| formula | symmetry | case | measured | method | remark | result |
|---|---|---|---|---|---|---|
| Hf<sub>2</sub>TaRu(110) surface | P4/mmm, no. 123 | 11.3-Å-thick slab | - | r2SCAN meta-GGA | - | mean nearest-neighbour distance 2.768 Å; slab thickness between the outermost nuclei 9.160 Å; minimum interatomic distance 2.675 Å |
| L12 CrPt<sub>3</sub> | - | Al-for-Cr substitution, 1/8 substitution | - | r2SCAN meta-GGA | - | ΔE<sub>sub</sub> -1.53 eV |
| PtTa<sub>2</sub>Te<sub>2</sub>Se<sub>4</sub> | C2/m, no. 12 | - | - | HSE06 hybrid DFT | - | calculated VBM–CBM gap 0.00 eV |
| NaIn2I3 | Immm | (001) surface, 14.3 Å film | - | HSE06 hybrid DFT | - | EA 2.87 eV |
| Ru3PtGa4 | R-3m | (10-10) surface, 4.9 Å film | - | r2SCAN meta-GGA | - | E<sub>surf</sub> 2.07 J/m2 |
| Ba2HfNbO6 | I4/mmm | Se_O defect, substituted fraction x = 1/18 | - | DFT (PBEsol) | - | electronic DOS in a window of about ±0.4 eV centered on the Fermi energy 0.242 states/eV per atom |
| AuSbTe(110) surface | C2/c, no. 15 | 4.2-Å-thick slab | - | r2SCAN meta-GGA | - | calculated VBM–CBM gap 0.87 eV |
| Na<sub>2</sub>Li<sub>2</sub>SrP<sub>2</sub>(11-20) surface | R-3m, no. 166 | 11.1-Å-thick slab | - | r2SCAN+D3(BJ)-ATM | - | E<sub>surf</sub> 0.86 J/m2 |
| ordered GeS<sub>0.5</sub>Se<sub>0.25</sub>Te<sub>0.25</sub> | R3m, no. 160 | - | - | DFT (PBEsol) | - | hole effective mass (harmonic mean over directions) 0.170 m0; Voigt–Reuss–Hill shear modulus 30.52 GPa; polycrystalline Young's modulus (Hill) 75.86 GPa; elastic modulus C<sub>11</sub> 117.0 GPa; elastic modulus C<sub>12</sub> 28.10 GPa |
| La<sub>2</sub>O(110) surface | P4/mmm, no. 123 | 5.1-Å-thick slab | - | HISS | - | electron work function 2.33 eV |
| YRu4Sn6 | I-42m | - | - | r2SCAN+SOC | - | electronic DOS in a window of about ±0.4 eV centered on the Fermi energy 0.551 states/eV per atom |
| Sb<sub>2</sub>S<sub>3</sub> | P-1, no. 2 | Si-for-Sb substitution (site 3 of 4), 1/16 substitution | - | HSE06+D3(BJ) | doubtful: it includes the strain energy of another functional's geometry | ΔE<sub>sub</sub> 0.29 eV |
| TaIrZn<sub>2</sub> | F-43m, no. 216 | - | - | HSE06 hybrid DFT | - | calculated VBM–CBM gap 0.46 eV |
| SrNiGe2 | R-3m | neutral Ge vacancy, 32-atom cell, from the pure elements | - | PET-OMat-S (machine-learned potential) | - | energy of formation 1.34 eV |
| Mn<sub>4</sub>AlC<sub>2</sub>As(11-20) surface | P-6m2, no. 187 | 5.8-Å-thick slab | - | PBEsol+DMFT | - | largest screened d-shell local moment in the paramagnetic phase 2.267 μ_B; maximum instantaneous local moment of a d shell 2.783 μ_B |
| LaPt4In | F-43m | - | - | r2SCAN meta-GGA | - | calculated VBM–CBM gap 0.00 eV |
| hexagonal MoSi<sub>2</sub> | - | Cd-for-Si substitution, 1/18 substitution | - | PET-OMat-S (machine-learned potential) | - | ΔE<sub>sub</sub> 2.10 eV |
| SrCr4Se8 | R-3m | Nb substituting for Cr (site 1 of 2), 1 in 8 | - | DFT (PBEsol) | - | unit-cell parameter a 7.082 Å; unit-cell parameter c 22.14 Å; average bond length at the dopant site (6 nearest neighbors) 2.567 Å; relative change in volume per atom 1.742 % |
| InAlN2 | R3m | - | Al0.5In0.5N (alloy, wurtzite, P63mc): optical gap 2.56 eV (film, sputtered on sapphire, degenerate n-type 10^20-10^21 cm-3, Burstein-Moss shifted) | HSE06 hybrid DFT | - | calculated largest energy gap near the Fermi level 1.690 eV; calculated E<sub>gap</sub> (HOMO-LUMO) 1.690 eV |
| BaCoGa<sub>6</sub> | P4/mmm, no. 123 | - | - | HSE06 hybrid DFT | - | electronic DOS in a window of about ±0.4 eV centered on the Fermi energy 0.335 states/eV per atom; Voigt–Reuss–Hill shear modulus 40.69 GPa; polycrystalline Young's modulus (Hill) 102.5 GPa; elastic modulus C<sub>11</sub> 128.4 GPa; elastic modulus C<sub>12</sub> 35.95 GPa; elastic modulus C<sub>13</sub> 46.90 GPa |
| Pt<sub>2</sub>Ag<sub>3</sub> | P2/m, no. 10 | neutral Ag monovacancy (site 3 of 3), 30-atom cell, Pt-rich growth conditions | - | DFT (PBEsol) | - | energy of formation 1.18 eV |
| Zr6MoAg | C2/m | (100) surface, 11.6 Å film | - | HSE06 hybrid DFT | doubtful: it includes the strain energy of another functional's geometry | E<sub>surf</sub> 1.59 J/m2 |
| Pd<sub>3</sub>CuZn<sub>2</sub> | P4/mmm, no. 123 | neutral Zn on the Pd site (next to 4 Cu, 6 Pd and 4 Zn), cell size N<sub>atoms</sub> = 24 | - | optB88-vdW | - | electronic DOS in a window of about ±0.4 eV centered on the Fermi energy 0.333 states/eV per atom |
| tetragonal Cu<sub>2</sub>CdGeSe<sub>4</sub> | - | Rh-for-Ge substitution, 1/4 substitution | - | r2SCAN meta-GGA | - | calculated E<sub>gap</sub> (HOMO-LUMO) 0.000 eV |